Relaxed structures from a DFT study of EtSH adsorbed on α-cristobalite SiO2(101) with 4.9 OCH3 per nm²

They can include metastable forms and reference structures, such as a clean host or a free molecule. Learned potentials proposed many of the starting structures, and made any amorphous part.

A slab (C10H38O64SSi32), relaxed in r2SCAN+rVV10 with the first 40 atoms held:
145
Lattice="12.8567 0 0 -2.0524 12.6918 0 0 0 31" pbc="T T F"
H 7.08 2.814 5
H 3.353 5.987 5
H -0.375 9.16 5
H 8.755 12.333 5
H 1.73 0.184 5.474
H 10.859 3.357 5.474
H 7.132 6.53 5.474
H 3.405 9.703 5.474
O 5.86 1.102 6.332
O 2.133 4.275 6.332
O 11.262 7.448 6.332
O 7.535 10.621 6.332
Si 6.589 2.542 6.355
Si 2.862 5.715 6.355
Si -0.866 8.888 6.355
Si 8.264 12.061 6.355
Si 2.254 0.294 6.843
O 9.267 0.518 6.773
Si 11.383 3.467 6.843
O 5.539 3.691 6.773
Si 7.656 6.64 6.843
O 1.812 6.864 6.773
Si 3.929 9.813 6.843
O 10.941 10.037 6.773
O 0 2.816 6.898
O 9.129 5.989 6.898
O 5.402 9.162 6.898
O 1.675 12.335 6.898
Si 5.232 0.017 7.345
O 2.383 1.84 7.29
Si 1.505 3.19 7.345
O 11.512 5.013 7.29
Si 10.634 6.363 7.345
O 7.785 8.186 7.29
Si 6.907 9.536 7.345
O 4.058 11.358 7.29
O 7.806 2.577 7.414
O 4.078 5.75 7.414
O 0.351 8.923 7.414
O 9.48 12.096 7.414
Si 9.106 1.72 7.842
Si 5.376 4.891 7.843
Si 1.651 8.064 7.847
Si 10.775 11.237 7.84
O 10.408 2.676 7.865
O 6.679 5.846 7.865
O 2.952 9.023 7.865
O -0.774 12.188 7.867
O 5.266 0.638 8.841
O 1.53 3.821 8.832
O 10.681 7.007 8.825
O 6.929 10.171 8.834
O 8.92 1.12 9.326
O 5.18 4.279 9.323
O 1.472 7.472 9.338
O 10.54 10.628 9.313
Si 4.717 0.374 10.335
O 0.234 2.124 10.335
Si 0.981 3.556 10.326
O 9.34 5.312 10.271
Si 10.105 6.735 10.305
O 5.611 8.474 10.308
Si 6.377 9.897 10.327
O 1.907 11.638 10.334
O -0.054 4.717 10.745
O 9.073 7.905 10.707
Si 9.543 1.298 10.806
O 3.688 1.54 10.758
Si 5.807 4.441 10.803
Si 2.068 7.627 10.835
O -0.214 10.095 10.816
Si -1.679 10.776 10.787
O 5.346 11.062 10.764
O 11.005 0.625 10.902
O 7.276 3.777 10.884
O 3.542 6.983 10.947
O 9.689 2.856 11.206
O 5.949 5.999 11.199
O -1.508 12.328 11.196
Si 12.523 0.988 11.331
Si 8.788 4.195 11.293
Si 5.072 7.349 11.335
O 2.18 9.184 11.267
Si 1.27 10.52 11.297
O 5.925 0.397 11.41
O 2.21 3.608 11.373
O 11.31 6.764 11.38
O 7.594 9.935 11.39
O 8.542 0.558 11.83
Si 3.501 2.753 11.819
O 4.828 3.682 11.839
Si -0.248 5.915 11.821
O 1.071 6.857 11.844
Si 8.894 9.078 11.811
O 10.215 10.021 11.839
Si 5.207 12.273 11.832
O -0.228 1.541 12.849
O 8.88 4.83 12.779
O 5.216 7.942 12.828
O 1.235 11.146 12.796
H 3.854 10.128 13.159
O 3.208 2.235 13.321
O -0.533 5.381 13.317
O 8.617 8.506 13.291
O 5.139 11.769 13.364
H 0.602 3.683 13.714
H 6.432 6.506 13.723
H 9.896 6.927 13.741
H -0.361 10.203 13.745
H 1.185 0.339 13.784
H 4.247 0.492 13.754
H 9.914 3.426 13.911
C 0.703 10.412 13.893
C 4.259 10.797 13.919
C 0.183 0.738 13.955
C 9.015 4.046 13.959
C 5.68 7.254 13.986
H 1.236 9.466 14.03
C 4.164 1.524 14.103
H 5.148 1.999 14.056
H 8.142 3.402 14.104
C 0.443 4.692 14.098
H 1.395 5.23 14.098
C 9.597 7.901 14.132
H 7.256 10.894 14.066
H 10.285 12.61 14.13
H 10.478 8.543 14.222
H 9.145 0.854 14.356
H 3.438 11.3 14.433
H 4.842 6.769 14.494
H 6.137 7.989 14.649
H 4.83 10.2 14.633
H 0.206 1.382 14.835
H 9.097 4.729 14.804
H 0.819 11.019 14.792
H 3.816 1.53 15.137
H 0.067 4.636 15.119
H 9.148 7.782 15.118
S 7.835 10.771 15.273
C 9.422 0.839 15.411
H 10.494 1.027 15.484
H 8.894 1.655 15.915
H 5.925 12.035 15.995
C 7.002 12.2 16.038
H 7.299 12.161 17.088

A slab (C10H38O64SSi32), relaxed in r2SCAN+rVV10 with the first 40 atoms held:
145
Lattice="12.8567 0 0 -2.0524 12.6918 0 0 0 31" pbc="T T F"
H 7.08 2.814 5
H 3.353 5.987 5
H -0.375 9.16 5
H 8.755 12.333 5
H 1.73 0.184 5.474
H 10.859 3.357 5.474
H 7.132 6.53 5.474
H 3.405 9.703 5.474
O 5.86 1.102 6.332
O 2.133 4.275 6.332
O 11.262 7.448 6.332
O 7.535 10.621 6.332
Si 6.589 2.542 6.355
Si 2.862 5.715 6.355
Si -0.866 8.888 6.355
Si 8.264 12.061 6.355
Si 2.254 0.294 6.843
O 9.267 0.518 6.773
Si 11.383 3.467 6.843
O 5.539 3.691 6.773
Si 7.656 6.64 6.843
O 1.812 6.864 6.773
Si 3.929 9.813 6.843
O 10.941 10.037 6.773
O 0 2.816 6.898
O 9.129 5.989 6.898
O 5.402 9.162 6.898
O 1.675 12.335 6.898
Si 5.232 0.017 7.345
O 2.383 1.84 7.29
Si 1.505 3.19 7.345
O 11.512 5.013 7.29
Si 10.634 6.363 7.345
O 7.785 8.186 7.29
Si 6.907 9.536 7.345
O 4.058 11.358 7.29
O 7.806 2.577 7.414
O 4.078 5.75 7.414
O 0.351 8.923 7.414
O 9.48 12.096 7.414
Si 9.106 1.719 7.842
Si 5.377 4.891 7.842
Si 1.651 8.065 7.847
Si 10.775 11.237 7.84
O 10.407 2.676 7.865
O 6.679 5.847 7.865
O 2.952 9.023 7.865
O -0.774 12.189 7.867
O 5.263 0.645 8.836
O 1.529 3.82 8.833
O 10.675 7.002 8.827
O 6.925 10.172 8.834
O 8.926 1.117 9.326
O 5.184 4.274 9.32
O 1.473 7.475 9.339
O 10.544 10.629 9.315
Si 4.715 0.381 10.331
O 0.229 2.123 10.335
Si 0.977 3.555 10.326
O 9.333 5.318 10.294
Si 10.101 6.739 10.311
O 5.607 8.483 10.316
Si 6.374 9.905 10.329
O 1.913 11.64 10.33
O -0.056 4.719 10.744
O 9.071 7.911 10.71
Si 9.544 1.297 10.808
O 3.681 1.545 10.754
Si 5.811 4.442 10.799
Si 2.069 7.63 10.835
O -0.209 10.099 10.821
Si -1.675 10.777 10.789
O 5.344 11.07 10.766
O 11.006 0.624 10.918
O 7.278 3.776 10.889
O 3.542 6.982 10.946
O 9.696 2.856 11.202
O 5.954 6.002 11.184
O -1.503 12.33 11.198
Si 12.526 0.987 11.338
Si 8.788 4.189 11.307
Si 5.073 7.347 11.332
O 2.184 9.187 11.268
Si 1.277 10.525 11.298
O 5.925 0.414 11.4
O 2.205 3.607 11.377
O 11.31 6.77 11.382
O 7.594 9.944 11.388
O 8.538 0.565 11.83
Si 3.502 2.758 11.815
O 4.826 3.691 11.834
Si -0.248 5.918 11.818
O 1.072 6.858 11.844
Si 8.893 9.085 11.813
O 10.219 10.019 11.838
Si 5.199 12.283 11.831
O 8.876 4.79 12.809
O 5.219 7.921 12.834
O 1.249 11.161 12.793
O -0.223 1.539 12.856
H 3.908 10.093 13.2
O 3.221 2.243 13.321
O -0.535 5.382 13.314
O 8.607 8.513 13.293
O 5.117 11.792 13.363
H 1.346 0.462 13.696
H 0.631 3.701 13.699
H 6.493 6.526 13.709
H -0.389 10.295 13.746
H 4.289 0.516 13.75
H 9.923 6.976 13.778
H 7.478 11.028 13.81
C 0.337 0.796 13.943
H 10.161 3.565 13.887
C 0.684 10.457 13.893
C 4.285 10.797 13.943
C 9.161 4 13.959
C 5.678 7.202 13.974
H 1.175 9.489 14.035
H 10.333 0.897 14.131
C 4.186 1.545 14.103
H 5.162 2.038 14.06
H 8.426 3.197 14.08
C 0.443 4.699 14.098
H 1.382 5.258 14.126
C 9.595 7.948 14.151
H 10.458 8.614 14.238
H 10.512 12.628 14.189
H 4.857 6.632 14.417
H 3.443 11.275 14.448
H 6.049 7.929 14.697
H 4.883 10.249 14.673
H 8.735 0.526 14.791
H 0.389 1.467 14.801
H 9.117 4.655 14.829
H 0.827 11.063 14.788
S 8.138 11.321 14.941
C 9.806 0.415 14.957
H 3.836 1.541 15.135
H 0.05 4.614 15.112
H 9.143 7.829 15.136
C 10.23 1.012 16.287
H 10.044 2.088 16.294
H 11.295 0.856 16.471
H 9.677 0.564 17.114

A slab (C10H38O64SSi32), relaxed in r2SCAN+rVV10 with the first 40 atoms held:
145
Lattice="12.8567 0 0 -2.0524 12.6918 0 0 0 31" pbc="T T F"
H 7.08 2.814 5
H 3.353 5.987 5
H -0.375 9.16 5
H 8.755 12.333 5
H 1.73 0.184 5.474
H 10.859 3.357 5.474
H 7.132 6.53 5.474
H 3.405 9.703 5.474
O 5.86 1.102 6.332
O 2.133 4.275 6.332
O 11.262 7.448 6.332
O 7.535 10.621 6.332
Si 6.589 2.542 6.355
Si 2.862 5.715 6.355
Si -0.866 8.888 6.355
Si 8.264 12.061 6.355
Si 2.254 0.294 6.843
O 9.267 0.518 6.773
Si 11.383 3.467 6.843
O 5.539 3.691 6.773
Si 7.656 6.64 6.843
O 1.812 6.864 6.773
Si 3.929 9.813 6.843
O 10.941 10.037 6.773
O 0 2.816 6.898
O 9.129 5.989 6.898
O 5.402 9.162 6.898
O 1.675 12.335 6.898
Si 5.232 0.017 7.345
O 2.383 1.84 7.29
Si 1.505 3.19 7.345
O 11.512 5.013 7.29
Si 10.634 6.363 7.345
O 7.785 8.186 7.29
Si 6.907 9.536 7.345
O 4.058 11.358 7.29
O 7.806 2.577 7.414
O 4.078 5.75 7.414
O 0.351 8.923 7.414
O 9.48 12.096 7.414
Si 9.104 1.717 7.843
Si 5.376 4.892 7.844
Si 1.65 8.064 7.844
Si 10.779 11.237 7.845
O 10.406 2.675 7.866
O 6.68 5.847 7.865
O 2.952 9.021 7.865
O -0.775 12.193 7.865
O 5.26 0.651 8.832
O 1.537 3.833 8.828
O 10.656 6.996 8.833
O 6.937 10.179 8.828
O 8.907 1.104 9.321
O 5.179 4.294 9.329
O 1.464 7.458 9.328
O 10.59 10.637 9.332
Si 4.699 0.402 10.323
O 0.202 2.155 10.301
Si 0.972 3.575 10.316
O 9.333 5.329 10.348
Si 10.105 6.747 10.328
O 5.623 8.494 10.315
Si 6.375 9.924 10.317
O 1.876 11.673 10.332
O 3.677 1.579 10.731
O -0.052 4.75 10.731
O 9.082 7.923 10.746
O 5.345 11.092 10.731
Si 9.529 1.276 10.803
Si 5.798 4.459 10.812
Si 2.081 7.631 10.812
Si -1.651 10.815 10.817
O 10.996 0.611 10.892
O 7.264 3.787 10.893
O 3.55 6.972 10.916
O -0.187 10.145 10.919
O 9.678 2.839 11.184
O 5.953 6.018 11.212
O 2.223 9.193 11.201
O -1.504 12.375 11.207
Si 12.506 1.024 11.309
Si 8.777 4.172 11.322
Si 5.068 7.365 11.325
Si 1.33 10.532 11.333
O 5.917 0.443 11.384
O 2.185 3.613 11.382
O 11.327 6.796 11.382
O 7.597 9.98 11.375
O 8.538 0.534 11.839
Si 3.488 2.768 11.816
O 4.805 3.713 11.844
Si -0.231 5.941 11.815
O 1.089 6.881 11.843
Si 8.893 9.128 11.811
Si 5.165 12.285 11.814
O 10.212 10.068 11.85
O -0.26 1.629 12.808
O 8.859 4.712 12.847
O 5.183 7.97 12.823
O 1.432 11.094 12.849
O 3.207 2.223 13.311
O -0.516 5.402 13.311
O 8.599 8.595 13.312
O 4.889 11.744 13.31
H 9.573 6.773 13.58
H 4.362 0.543 13.726
H 0.649 3.725 13.717
H 6.153 10.146 13.745
H 10.194 3.474 13.848
H 6.329 6.556 13.83
H 2.875 9.939 13.802
H 0.96 0.342 13.886
C -0.019 0.82 13.957
C 9.188 3.884 13.96
C 5.459 7.199 13.987
C 9.506 7.761 14.036
C 1.857 10.301 13.956
H 12.065 0.055 14.078
C 4.192 1.555 14.098
H 5.139 2.103 14.09
H 8.471 3.064 14.066
C 0.466 4.731 14.1
H 1.407 5.288 14.109
H 10.505 8.207 14.075
H 1.186 9.45 14.11
C 5.895 11.139 14.122
H 6.795 11.76 14.151
H 4.596 6.583 14.258
H -0.037 1.472 14.831
H 5.673 7.892 14.801
H -1.406 10.391 14.817
H 1.833 10.936 14.842
H 9.151 4.505 14.855
H 8.735 10.158 14.954
H 3.818 1.507 15.121
H 0.08 4.667 15.118
H 9.116 7.665 15.05
H 5.496 11.049 15.133
C -1.296 10.602 15.883
H -1.22 11.684 16
H -0.358 10.153 16.222
S 8.77 10.711 16.181
H 10.361 8.96 16.63
C 10.395 10.049 16.68
H 10.482 10.318 17.734

A slab (C10H38O64SSi32), relaxed in r2SCAN+rVV10 with the first 40 atoms held:
145
Lattice="12.8567 0 0 -2.0524 12.6918 0 0 0 31" pbc="T T F"
H 7.08 2.814 5
H 3.353 5.987 5
H -0.375 9.16 5
H 8.755 12.333 5
H 1.73 0.184 5.474
H 10.859 3.357 5.474
H 7.132 6.53 5.474
H 3.405 9.703 5.474
O 5.86 1.102 6.332
O 2.133 4.275 6.332
O 11.262 7.448 6.332
O 7.535 10.621 6.332
Si 6.589 2.542 6.355
Si 2.862 5.715 6.355
Si -0.866 8.888 6.355
Si 8.264 12.061 6.355
Si 2.254 0.294 6.843
O 9.267 0.518 6.773
Si 11.383 3.467 6.843
O 5.539 3.691 6.773
Si 7.656 6.64 6.843
O 1.812 6.864 6.773
Si 3.929 9.813 6.843
O 10.941 10.037 6.773
O 0 2.816 6.898
O 9.129 5.989 6.898
O 5.402 9.162 6.898
O 1.675 12.335 6.898
Si 5.232 0.017 7.345
O 2.383 1.84 7.29
Si 1.505 3.19 7.345
O 11.512 5.013 7.29
Si 10.634 6.363 7.345
O 7.785 8.186 7.29
Si 6.907 9.536 7.345
O 4.058 11.358 7.29
O 7.806 2.577 7.414
O 4.078 5.75 7.414
O 0.351 8.923 7.414
O 9.48 12.096 7.414
Si 9.104 1.717 7.842
Si 5.378 4.892 7.848
Si 1.647 8.064 7.84
Si 10.781 11.239 7.842
O 10.406 2.674 7.865
O 6.679 5.85 7.865
O 2.953 9.016 7.867
O -0.775 12.195 7.864
O 5.256 0.647 8.833
O 1.546 3.828 8.828
O 10.653 6.998 8.835
O 6.938 10.165 8.836
O 8.909 1.098 9.318
O 5.2 4.302 9.34
O 1.417 7.457 9.315
O 10.601 10.636 9.325
Si 4.706 0.382 10.326
O 0.204 2.146 10.299
Si 0.973 3.567 10.312
O 9.334 5.311 10.318
Si 10.103 6.732 10.33
O 5.644 8.467 10.331
Si 6.392 9.9 10.331
O 1.906 11.643 10.336
O 3.672 1.546 10.746
O -0.057 4.739 10.708
Si 9.539 1.266 10.796
Si 5.797 4.456 10.836
O 3.521 6.928 10.822
Si 2.054 7.605 10.789
O 9.074 7.898 10.767
Si -1.636 10.816 10.807
O 5.357 11.063 10.755
O 11.006 0.599 10.882
O 7.27 3.808 10.946
O -0.175 10.142 10.915
O 9.684 2.827 11.177
O 2.226 9.158 11.199
O -1.483 12.375 11.2
Si 12.514 1.013 11.306
Si 8.802 4.171 11.331
O 5.912 6.013 11.269
Si 5.006 7.352 11.299
Si 1.345 10.506 11.338
O 5.934 0.435 11.376
O 2.183 3.598 11.382
O 11.322 6.77 11.39
O 7.603 9.935 11.398
O 8.556 0.517 11.834
Si 3.48 2.746 11.819
O 4.801 3.685 11.845
Si -0.234 5.912 11.813
O 1.091 6.847 11.837
Si 8.928 9.112 11.832
O 10.215 10.084 11.831
Si 5.179 12.277 11.815
O 12.593 1.607 12.812
O 8.953 4.738 12.836
O 4.979 7.989 12.793
O 1.447 11.058 12.857
H 7.641 6.918 13.188
O 3.192 2.209 13.316
O -0.513 5.338 13.294
O 4.897 11.762 13.321
O 8.845 8.621 13.363
H 4.358 0.527 13.696
H 10.259 3.372 13.709
H 3.021 9.996 13.707
H 5.966 10.033 13.744
H 0.728 3.753 13.81
H 3.336 7.141 13.751
H 11.206 7.851 13.802
H 1.04 0.439 13.927
C 4.411 7.289 13.895
C 8.021 7.614 13.937
C 2.006 10.317 13.945
C 0.009 0.802 13.956
C 9.401 3.998 13.967
H 4.891 6.315 14.033
H 10.132 12.639 14.014
C 4.168 1.523 14.099
H 5.107 2.083 14.13
C 0.483 4.765 14.138
H 1.39 5.375 14.14
H -0.847 10.411 14.148
C 5.86 11.06 14.102
H 6.835 11.555 14.066
H 1.385 9.449 14.182
H 8.594 3.372 14.358
H 7.182 8.083 14.455
H 9.709 4.714 14.729
H 8.627 7.059 14.654
H -0.127 1.426 14.839
H 4.564 7.892 14.79
H 10.415 10.027 14.806
H 2.042 10.985 14.807
S -0.982 8.134 14.931
C -1.371 9.918 14.969
H 3.773 1.435 15.111
H 0.077 4.737 15.15
H 5.505 11.05 15.133
C -0.947 10.499 16.305
H -1.135 11.576 16.325
H 0.118 10.343 16.487
H -1.499 10.041 17.127

A slab (C10H38O64SSi32), relaxed in r2SCAN+rVV10 with the first 40 atoms held:
145
Lattice="12.8567 0 0 -2.0524 12.6918 0 0 0 31" pbc="T T F"
H 7.08 2.814 5
H 3.353 5.987 5
H -0.375 9.16 5
H 8.755 12.333 5
H 1.73 0.184 5.474
H 10.859 3.357 5.474
H 7.132 6.53 5.474
H 3.405 9.703 5.474
O 5.86 1.102 6.332
O 2.133 4.275 6.332
O 11.262 7.448 6.332
O 7.535 10.621 6.332
Si 6.589 2.542 6.355
Si 2.862 5.715 6.355
Si -0.866 8.888 6.355
Si 8.264 12.061 6.355
Si 2.254 0.294 6.843
O 9.267 0.518 6.773
Si 11.383 3.467 6.843
O 5.539 3.691 6.773
Si 7.656 6.64 6.843
O 1.812 6.864 6.773
Si 3.929 9.813 6.843
O 10.941 10.037 6.773
O 0 2.816 6.898
O 9.129 5.989 6.898
O 5.402 9.162 6.898
O 1.675 12.335 6.898
Si 5.232 0.017 7.345
O 2.383 1.84 7.29
Si 1.505 3.19 7.345
O 11.512 5.013 7.29
Si 10.634 6.363 7.345
O 7.785 8.186 7.29
Si 6.907 9.536 7.345
O 4.058 11.358 7.29
O 7.806 2.577 7.414
O 4.078 5.75 7.414
O 0.351 8.923 7.414
O 9.48 12.096 7.414
Si 9.104 1.717 7.841
Si 5.379 4.894 7.849
Si 1.648 8.063 7.843
Si 10.779 11.237 7.843
O 10.406 2.673 7.867
O 6.682 5.848 7.864
O 2.951 9.019 7.865
O -0.776 12.195 7.865
O 5.255 0.65 8.832
O 1.532 3.821 8.835
O 10.662 6.998 8.83
O 6.944 10.181 8.828
O 8.898 1.095 9.314
O 1.432 7.452 9.319
O 10.589 10.631 9.325
O 5.207 4.322 9.35
Si 4.696 0.392 10.322
O 0.195 2.153 10.331
Si 0.967 3.572 10.325
O 9.346 5.321 10.335
Si 10.103 6.749 10.32
O 5.623 8.461 10.252
Si 6.367 9.895 10.308
O 1.859 11.671 10.324
O 3.682 1.575 10.74
O -0.057 4.748 10.736
O 9.074 7.919 10.727
O 5.334 11.059 10.733
Si 9.518 1.259 10.795
Si 5.796 4.495 10.848
Si 2.067 7.622 10.794
Si -1.661 10.801 10.813
O 10.988 0.599 10.882
O 3.532 6.955 10.856
O -0.197 10.132 10.923
O 7.266 3.84 10.978
O 9.665 2.822 11.173
O 2.216 9.184 11.177
O -1.509 12.363 11.203
Si 12.495 1.004 11.314
Si 8.807 4.18 11.339
O 5.914 6.044 11.298
Si 5.024 7.4 11.319
Si 1.324 10.521 11.321
O 5.915 0.419 11.38
O 2.181 3.611 11.391
O 11.324 6.806 11.377
O 7.568 9.932 11.392
O 8.534 0.509 11.83
Si 3.486 2.766 11.819
Si -0.241 5.947 11.811
O 1.087 6.876 11.843
Si 8.883 9.104 11.816
O 10.19 10.064 11.838
Si 5.161 12.255 11.813
O 4.797 3.719 11.855
O 5.034 8.135 12.749
O 12.566 1.575 12.831
O 1.443 11.082 12.836
O 8.996 4.718 12.857
O 3.213 2.224 13.32
O -0.536 5.41 13.307
O 8.637 8.552 13.315
O 4.884 11.735 13.316
H 4.327 0.491 13.625
H 5.167 7.66 13.602
H 10.341 3.358 13.677
H 0.422 3.626 13.769
H 9.828 6.909 13.773
H 2.767 9.773 13.765
H 6.115 10.117 13.765
H 0.932 0.273 13.892
C 9.429 3.898 13.938
H 1.431 5.079 13.912
H 6.376 5.106 13.894
C -0.051 0.745 13.964
H 3.915 5.311 13.997
H 10.607 8.491 14.004
C 1.817 10.278 13.953
C 4.19 1.484 14.054
H 5.152 2.007 14.062
C 0.427 4.678 14.062
C 9.665 7.941 14.092
C 5.877 11.115 14.134
H 9.986 12.662 14.055
H 8.65 3.181 14.218
H 1.044 9.536 14.173
H 6.788 11.719 14.162
H 9.636 4.551 14.786
H 7.523 6.1 14.79
H 1.93 10.941 14.811
H -0.081 1.379 14.85
C 6.616 5.505 14.88
C 3.841 5.617 15.045
H 3.829 1.389 15.078
H 0.163 4.768 15.117
H 3.004 6.315 15.125
H 9.345 7.957 15.135
H 5.469 11.038 15.142
S 5.307 6.614 15.436
H 2.781 3.838 15.636
H 6.78 4.694 15.588
H 4.514 3.756 15.916
C 3.649 4.419 15.956
H 3.508 4.734 16.99

A slab (C8H32O64Si32), relaxed in r2SCAN+rVV10 with the first 40 atoms held:
136
Lattice="12.8567 0 0 -2.0524 12.6918 0 0 0 27" pbc="T T F"
H 7.08 2.814 5
H 3.353 5.987 5
H -0.375 9.16 5
H 8.755 12.333 5
H 1.73 0.184 5.474
H 10.859 3.357 5.474
H 7.132 6.53 5.474
H 3.405 9.703 5.474
O 5.86 1.102 6.332
O 2.133 4.275 6.332
O 11.262 7.448 6.332
O 7.535 10.621 6.332
Si 6.589 2.542 6.355
Si 2.862 5.715 6.355
Si -0.866 8.888 6.355
Si 8.264 12.061 6.355
Si 2.254 0.294 6.843
O 9.267 0.518 6.773
Si 11.383 3.467 6.843
O 5.539 3.691 6.773
Si 7.656 6.64 6.843
O 1.812 6.864 6.773
Si 3.929 9.813 6.843
O 10.941 10.037 6.773
O 0 2.816 6.898
O 9.129 5.989 6.898
O 5.402 9.162 6.898
O 1.675 12.335 6.898
Si 5.232 0.017 7.345
O 2.383 1.84 7.29
Si 1.505 3.19 7.345
O 11.512 5.013 7.29
Si 10.634 6.363 7.345
O 7.785 8.186 7.29
Si 6.907 9.536 7.345
O 4.058 11.358 7.29
O 7.806 2.577 7.414
O 4.078 5.75 7.414
O 0.351 8.923 7.414
O 9.48 12.096 7.414
Si 9.105 1.719 7.841
Si 5.376 4.89 7.843
Si 1.651 8.064 7.847
Si 10.775 11.237 7.84
O 10.407 2.676 7.865
O 6.678 5.847 7.865
O 2.952 9.022 7.865
O -0.774 12.189 7.867
O 5.27 0.642 8.838
O 1.539 3.83 8.828
O 10.672 7.003 8.828
O 6.922 10.168 8.836
O 8.918 1.111 9.321
O 5.18 4.268 9.318
O 1.471 7.471 9.337
O 10.548 10.634 9.318
Si 4.735 0.378 10.337
O 0.241 2.125 10.306
Si 0.989 3.556 10.319
O 9.331 5.324 10.299
Si 10.108 6.74 10.316
O 5.62 8.486 10.342
Si 6.385 9.909 10.338
O 1.933 11.637 10.339
O -0.048 4.713 10.745
O 9.088 7.912 10.734
Si 9.55 1.294 10.797
O 3.695 1.537 10.758
Si 5.813 4.431 10.795
Si 2.076 7.623 10.829
O -0.199 10.109 10.816
Si -1.665 10.787 10.789
O 5.359 11.075 10.779
O 11.013 0.617 10.882
O 7.281 3.764 10.875
O 3.55 6.977 10.93
O 9.709 2.857 11.175
O 5.962 5.993 11.175
O -1.499 12.339 11.203
Si 12.527 0.998 11.308
Si 8.79 4.179 11.296
Si 5.078 7.335 11.335
O 2.19 9.178 11.265
Si 1.289 10.521 11.299
O 5.945 0.416 11.405
O 2.213 3.6 11.373
O 11.324 6.764 11.38
O 7.614 9.955 11.383
O 8.556 0.574 11.836
Si 3.507 2.749 11.818
O 4.831 3.684 11.837
Si -0.236 5.912 11.819
O 1.085 6.85 11.843
Si 8.905 9.099 11.823
O 10.233 10.033 11.847
Si 5.221 12.288 11.849
O -0.234 1.589 12.813
O 8.871 4.764 12.805
O 1.259 11.142 12.8
O 5.205 7.873 12.853
H 3.9 10.121 13.142
O 3.217 2.23 13.322
O -0.521 5.38 13.318
O 8.632 8.549 13.315
O 5.131 11.797 13.379
H 0.65 3.705 13.716
H 6.529 6.503 13.694
H 9.769 6.853 13.714
H -0.329 10.184 13.746
H 4.277 0.499 13.751
H 1.005 0.321 13.89
H 10.089 3.46 13.868
C 9.115 3.948 13.947
C 0.733 10.403 13.896
C 4.298 10.781 13.915
C 0.018 0.785 13.96
C 5.665 7.114 13.965
H 1.275 9.462 14.033
H 12.112 0.009 14.074
C 4.181 1.528 14.102
H 5.16 2.016 14.056
H 8.337 3.186 14.061
C 0.464 4.708 14.103
H 1.404 5.268 14.115
C 9.608 7.863 14.094
H 10.562 8.4 14.092
H 4.867 6.47 14.345
H 3.468 11.238 14.457
H 4.894 10.18 14.602
H 5.966 7.816 14.743
H -0.007 1.437 14.833
H 9.109 4.596 14.823
H 0.844 11.011 14.794
H 3.834 1.529 15.136
H 0.08 4.639 15.121
H 9.235 7.811 15.117

A slab (C8H32O64Si32), relaxed in r2SCAN+rVV10 with the first 40 atoms held:
136
Lattice="12.8567 0 0 -2.0524 12.6918 0 0 0 27" pbc="T T F"
H 7.08 2.814 5
H 3.353 5.987 5
H -0.375 9.16 5
H 8.755 12.333 5
H 1.73 0.184 5.474
H 10.859 3.357 5.474
H 7.132 6.53 5.474
H 3.405 9.703 5.474
O 5.86 1.102 6.332
O 2.133 4.275 6.332
O 11.262 7.448 6.332
O 7.535 10.621 6.332
Si 6.589 2.542 6.355
Si 2.862 5.715 6.355
Si -0.866 8.888 6.355
Si 8.264 12.061 6.355
Si 2.254 0.294 6.843
O 9.267 0.518 6.773
Si 11.383 3.467 6.843
O 5.539 3.691 6.773
Si 7.656 6.64 6.843
O 1.812 6.864 6.773
Si 3.929 9.813 6.843
O 10.941 10.037 6.773
O 0 2.816 6.898
O 9.129 5.989 6.898
O 5.402 9.162 6.898
O 1.675 12.335 6.898
Si 5.232 0.017 7.345
O 2.383 1.84 7.29
Si 1.505 3.19 7.345
O 11.512 5.013 7.29
Si 10.634 6.363 7.345
O 7.785 8.186 7.29
Si 6.907 9.536 7.345
O 4.058 11.358 7.29
O 7.806 2.577 7.414
O 4.078 5.75 7.414
O 0.351 8.923 7.414
O 9.48 12.096 7.414
Si 9.104 1.718 7.844
Si 5.377 4.891 7.844
Si 1.65 8.064 7.844
Si 10.779 11.237 7.844
O 10.407 2.674 7.865
O 6.679 5.848 7.865
O 2.952 9.02 7.865
O -0.775 12.193 7.865
O 5.26 0.653 8.831
O 1.532 3.826 8.831
O 10.661 6.999 8.831
O 6.934 10.173 8.831
O 8.91 1.115 9.327
O 5.182 4.289 9.327
O 1.455 7.462 9.327
O 10.584 10.634 9.327
Si 4.689 0.405 10.319
O 0.187 2.159 10.318
Si 0.962 3.578 10.319
O 9.317 5.333 10.319
Si 10.091 6.751 10.319
O 5.591 8.505 10.318
Si 6.364 9.924 10.319
O 1.863 11.678 10.317
O 3.669 1.585 10.724
O -0.058 4.758 10.724
O 9.071 7.932 10.725
O 5.344 11.104 10.724
Si 9.517 1.291 10.814
Si 5.79 4.464 10.814
Si 2.063 7.637 10.814
Si -1.665 10.81 10.815
O 10.983 0.623 10.92
O 7.255 3.796 10.918
O 3.528 6.969 10.918
O -0.199 10.142 10.919
O 9.665 2.853 11.201
O 5.937 6.026 11.203
O 2.21 9.199 11.204
O -1.517 12.372 11.202
Si 12.5 1.022 11.322
Si 8.772 4.194 11.322
Si 5.045 7.368 11.322
Si 1.317 10.541 11.322
O 5.9 0.442 11.387
O 2.173 3.615 11.387
O 11.303 6.788 11.387
O 7.576 9.962 11.387
O 8.519 0.549 11.844
Si 3.479 2.77 11.814
O 4.792 3.721 11.844
Si -0.248 5.943 11.814
O 1.065 6.894 11.844
Si 8.881 9.117 11.814
O 10.194 10.067 11.844
Si 5.153 12.289 11.814
O -0.247 1.61 12.828
O 8.879 4.779 12.829
O 5.153 7.956 12.828
O 1.426 11.131 12.827
O 3.203 2.22 13.308
O -0.524 5.394 13.308
O 8.604 8.568 13.308
O 4.878 11.74 13.308
H 4.387 0.56 13.721
H 0.656 3.731 13.722
H 9.776 6.898 13.722
H 6.055 10.074 13.722
H 0.976 0.285 13.861
H 10.123 3.479 13.869
H 6.353 6.615 13.867
H 2.634 9.798 13.867
C 0.02 0.804 13.971
C 9.151 3.969 13.969
C 5.405 7.149 13.973
C 1.683 10.326 13.972
H 12.081 0.07 14.13
C 4.196 1.566 14.097
H 5.131 2.133 14.098
H 8.375 3.211 14.108
C 0.468 4.738 14.096
H 1.405 5.303 14.095
H 4.598 6.427 14.13
C 9.595 7.907 14.095
H 10.535 8.466 14.09
H 0.88 9.6 14.13
C 5.87 11.083 14.096
H 6.809 11.644 14.091
H 0.072 1.465 14.836
H 9.17 4.623 14.841
H 5.464 7.811 14.837
H 1.738 10.989 14.836
H 3.816 1.507 15.118
H 0.09 4.681 15.118
H 9.219 7.854 15.118
H 5.494 11.028 15.118
